Computed values

DFT-PBEsol run on orthorhombic As3GaIn5Sb3 (No. 25), -0.75% (100) biaxial strain finished: reflectance at 589 nm = 41.33 %, refractive index at 589 nm = 3.933, refractive index at 193 nm = 0.786, extinction coefficient at 193 nm = 2.159
OFR2 run on tetragonal CrInPt6 (No. 123) finished: density of states within about 0.2 eV of the Fermi level = 1.042 states/eV per atom, spin polarisation near the Fermi level = 41.94 %, largest spin moment on one atom = 2.700 μB
MS-B86bl run on Fr2PdF5 (P4/mmm), -0.5% biaxial strain in the (001) plane finished: density of states within about 0.2 eV of the Fermi level = 0.072 states/eV per atom
HISS run on cubic Ba2IrO6 (No. 225), +4.5% biaxial strain in (110), no Poisson relaxation finished: computed band gap = 0.00 eV